{"formula": "the fourth intermediate in the aqueous cleavage of the Si-N bond of Si(NH2)F2-NH2 (a cluster model of silicon nitride) by acid hydrolysis with H3O⁺", "case": "3 further explicit waters, etchant at 1 mol/L, associative path; at this point: adduct", "xc": "B3LYP-D4/C-PCM", "Si-N distance (bond to the leaving group) [Å]": 1.898, "Si-O distance (new bond) [Å]": 1.625, "angle between the new bond and the bond to the leaving group [degrees]": 96}
{"formula": "third transition state in the aqueous cleavage of the Si-N bond of Si(NH2)3-NHSi(NH2)3 (a cluster model of silicon nitride) by acid hydrolysis with H3O⁺", "case": "3 further explicit waters, etchant at 1 mol/L, associative path; at this point: H transfer", "xc": "B3LYP-D4/C-PCM", "Si-N distance (bond to the leaving group) [Å]": 1.751, "magnitude of the imaginary frequency [cm-1]": 919}
{"formula": "third intermediate in the aqueous cleavage of the Si-N bond of Si(NH2)3-N(SiH3)2 (a cluster model of silicon nitride) by H3PO4", "case": "3 further explicit waters, etchant at 1 mol/L, associative path; at this point: adduct", "xc": "B3LYP-D4/C-PCM", "Si-N distance (bond to the leaving group) [Å]": 1.726, "Si-O distance (new bond) [Å]": 1.634, "angle between the new bond and the bond to the leaving group [degrees]": 117}
{"formula": "second transition state in the aqueous cleavage of the Si-N bond of Si(NH2)3-NHSiH3 (a cluster model of silicon nitride) by HO2⁻ (keeping its O-O bond)", "case": "3 further explicit waters, etchant at 1 mol/L, associative path; at this point: H transfer", "xc": "B3LYP-D4/C-PCM", "Si-N distance (bond to the leaving group) [Å]": 2.004, "magnitude of the imaginary frequency [cm-1]": 870}
{"formula": "third intermediate in the aqueous cleavage of the Si-N bond of Si(NH2)3-NHBH2 (a cluster model of SiBN) by acid hydrolysis with H3O⁺", "case": "3 further explicit waters, etchant at 1 mol/L, associative path; at this point: adduct", "xc": "B3LYP-D4/C-PCM", "Si-N distance (bond to the leaving group) [Å]": 1.827}
{"formula": "the first transition state in the aqueous cleavage of the Si-N bond of Si(OH)3-NH2 (a cluster model of silicon nitride) by acid hydrolysis with H3O⁺", "case": "6 further explicit waters, etchant at 1 mol/L, associative path; at this point: Si-O forms", "xc": "B3LYP-D4/C-PCM", "Si-N distance (bond to the leaving group) [Å]": 1.837, "magnitude of the imaginary frequency [cm-1]": 65, "Si-O distance (forming bond) [Å]": 2.787, "angle between the forming bond and the bond to the leaving group [degrees]": 172}
{"formula": "fourth transition state in the aqueous cleavage of the Si-N bond of SiF3-NHSiH3 (a cluster model of silicon nitride) by NH2OH (by its O)", "case": "3 further explicit waters, etchant at 1 mol/L, associative path; at this point: H transfer", "xc": "B3LYP-D4/C-PCM", "Si-N distance (bond to the leaving group) [Å]": 1.861, "magnitude of the imaginary frequency [cm-1]": 1032}
{"formula": "third TS of aqueous Si–N bond scission by H₃PO₄ in SiF₃-NHSiH₃ (a molecular model of silicon nitride)", "case": "3 further explicit waters, etchant at 1 mol/L, associative path; at this point: Si-O forms", "xc": "B3LYP-D4/C-PCM", "Si-N distance (bond to the leaving group) [Å]": 1.912, "magnitude of the imaginary frequency [cm-1]": 73, "Si-O distance (forming bond) [Å]": 3.051, "angle between the forming bond and the bond to the leaving group [degrees]": 70}
{"formula": "fifth transition state in the aqueous cleavage of the Si-N bond of Si(NHSiH3)2F-NHSiH3 (a cluster model of silicon nitride) by water (helped by H2SO4)", "case": "3 further explicit waters, etchant at 1 mol/L, its parts already together, associative path; at this point: Si-O breaks", "xc": "B3LYP-D4/C-PCM", "Si-N distance (bond to the leaving group) [Å]": 1.743, "magnitude of the imaginary frequency [cm-1]": 50}
{"formula": "intermediate in the aqueous cleavage of the Si-N bond of Si(OH)3-NH2 (a cluster model of silicon nitride) by acid hydrolysis with H3O⁺", "case": "1 further explicit water, etchant at 1 mol/L, associative path; at this point: adduct", "xc": "B3LYP-D4/C-PCM", "Si-N distance (bond to the leaving group) [Å]": 1.907}
{"formula": "gas-phase ligand exchange Si(CH3)3(N(CH3)2) + Si2H6 → SiH(CH3)3 + CH3N(CH3)SiH2SiH3", "xc": "ωB97X-D3(BJ)", "Si-N distance (reacting bond in the first reactant) [Å]": 1.74, "Si-N Mayer bond order (reacting bond in the first reactant)": 1.07, "Hirshfeld charge on the Si in the first reactant [e]": 0.41, "Si-H distance (reacting bond in the second reactant) [Å]": 1.49, "Si-H Mayer bond order (reacting bond in the second reactant)": 0.95, "Hirshfeld charge on the Si at the reaction site in the second reactant [e]": 0.2}
{"formula": "second transition state in the aqueous cleavage of the Si-N bond of SiH(NH2)2-NHSiH3 (a cluster model of hydrogen-rich nitride or polysilazane) by OH⁻", "case": "3 further explicit waters, etchant at 1 mol/L, associative path; at this point: H transfer", "xc": "B3LYP-D4/C-PCM", "Si-N distance (bond to the leaving group) [Å]": 1.967, "magnitude of the imaginary frequency [cm-1]": 1071}